| crystal | symmetry | system | functional | maximum distance from Ag to its first-shell neighbors [Å] | average lateral strain [%] |
|---|---|---|---|---|---|
| TaCoAg | Cmcm | +1.6% [010] uniaxial strain | r²SCAN | 3.391 | -0.338 |